Calculated properties

The reaction Si-O + H2O → Si-OH + H-O of one molecule with one Si-O bond in non-crystalline Al₂SiO₅ (at one 1.6 Å bond picked as typical, with the attacked Si bonded to 4 O, and the leaving O to 2 Si at an angle of 137° to the bond) was studied in PBE0-D3(BJ) on r2SCAN+rVV10 geometries (remark: barely checked against measurements; a learned potential made the glass; other bonds change too; probably about 0.2 eV too low, to judge by coupled cluster on molecules; the search is unsure in glasses with a metal; includes the molecule's move from another atom, where it may react more easily; the attacked bond doesn't fully break; a higher saddle may lie on the way), where its activation barrier (from the molecule's lowest state beside the bond) equals 2.26 eV.

perovskite (SrTiO₃)_8 containing 4 Sr-site Y and 4 Ti-site Al (one quasi-random cell, stress-free, space group P1, pseudocubic axes a ≤ b ≤ c) was studied in r2SCAN+rVV10 (remark: this method missed its lab check; the cell is polar, so this may be a frozen ferroelectric's response; omits the quantum motion that keeps real SrTiO3 non-polar), where its soft-mode frequency along a equals 143 cm-1, its soft-mode frequency along b equals 176 cm-1, its soft-mode frequency along c equals 69 cm-1, its soft-mode share of the ionic permittivity along a equals 0.16, its soft-mode share of the ionic permittivity along b equals 0.08 and its soft-mode share of the ionic permittivity along c equals 0.23.

Within r2SCAN, an O atom (bonded to 3 In and 1 Zn at 2.06 to 2.31 Å) in amorphous multicomponent oxide with In, Ga and Zn cations in a mole ratio of 4:1:1 (defect-free, quenched sample 1) (remark: such values missed their lab check; a learned potential made the glass) is found to have a quadrupole coupling C_Q of ¹⁷O of 2.95 MHz and a field-gradient asymmetry η of 0.84.

a non-defective Al–O bond near the a-Al₂O₃/In₂O₃(001) (bixbyite) interface (0.4 Å into the amorphous Al2O3 from interface 1, total charge 0, reaction: Al-O + H2 → Al-H + H-O) was studied in HISS + transition-state theory with a kT/h prefactor (remark: one path at one site in one model; the bonds that change differ from those named; not checked against measurements), where its log10 of the zero-point-corrected forward rate per second (at 125 °C) equals -4.1 and its log10 of the zero-point-corrected forward rate per second (at 400 °C) equals 3.1.

The ligand transfer F* + SiHCl(CH3)2 → Cl* + SiHF(CH3)2, which hands Cl to a top Al atom (originally bonded to 5 F) on α-AlF₃(011̄2), 5c site (1.92 nm² cell) was studied in RPBE//r2SCAN+rVV10 (remark: r2SCAN+rVV10 missed its lab check on barriers), where its activation barrier (from the adsorbed state) equals 0.77 eV, its transition-state energy (relative to the separated reactants) equals 0.72 eV and its reverse barrier (from the adsorbed products) equals 0.43 eV.

Within r2SCAN-D4//ωB97X-D3(BJ), the gas-phase dissociative ionization e⁻ + Mo(NtBu)2Br2 → Mo(NtBu)2Br + Br⁺ + 2 e⁻ (remark: not checked against measurements) is found to have a thermochemical threshold energy at 0 K of 15.56 eV.

a 6-atom W cluster on monolayer MoS2 (lowest form found, unreacted with the surface) was studied in rev-vdW-DF2 (remark: the same calculation in r2SCAN+rVV10 missed its lab check; rests on an intact structure that is metastable against reacting with the surface), where its binding energy per atom against isolated adatoms (positive if bound) equals 3.48 eV, its energy to detach one atom as an isolated adatom equals 4.91 eV, its energy per atom relative to the bulk metal equals 2.96 eV, its binding energy per atom against free atoms (positive if bound) equals 5.77 eV and its energy to split into adsorbed clusters of 3 and 3 atoms equals 7.34 eV.

Within ωB97M-V//ωB97X-D3(BJ), the gas-phase dissociation HfCl4(NMe3) → HfCl3(NMe3) + Cl (remark: not checked against measurements) is found to have a bond dissociation energy at 0 K of 5.13 eV.

The boron-oxygen pair (B(Si)–O(N)) in β-N₄Si₃ in P6₃/m, hexagonal (charge -1, spin 1/2, on the N site with 3 Si at a mean 1.74 Å, about C1 symmetry, nucleus: Si with 4 N at 1.71 to 1.74 Å, 4.56 Å from the atom with the most spin) was studied in r2SCAN on HSE06 geometries (remark: this charge is never the stable one), where its net spin on the atom (in its Voronoi cell) equals 0.013 electrons.

Within CCSD(T)//ωB97X-D3(BJ), the F-loss channel forming SnF₂(OH)⁻ in DEA to gaseous SnF₃(OH) (remark: not checked against measurements) is found to have a thermochemical threshold energy at 0 K of 0.97 eV.

the formation of OH* and I* from HI* and O* on the Si-terminated IrSi (011) facet in the b < a < c cell setting was studied in rev-vdW-DF2, where its I-H distance in the transition state (breaking bond) equals 1.64 Å, its H-O distance in the transition state (forming bond) equals 3.63 Å, its magnitude of the transition state's imaginary frequency (rigid slab) equals 119 cm-1, its net Bader charge on the adsorbate in the transition state equals -1.16 e and its zero-point correction to the forward barrier equals -0.01 eV.

Within r2SCAN, a nitrogen interstitial in bixbyite In₂O₃ (in its lowest form at each charge) (remark: the supercell may bias an open shell's anisotropy; not checked against measurements) is found to have a lowest principal value of the elastic dipole (positive if it expands the crystal) (charge +2, Fermi level at the valence band top) of 7.0 eV, a middle principal value of the elastic dipole (positive if it expands the crystal) (charge +2, Fermi level at the valence band top) of 13.6 eV and a highest principal value of the elastic dipole (positive if it expands the crystal) (charge +2, Fermi level at the valence band top) of 19.2 eV.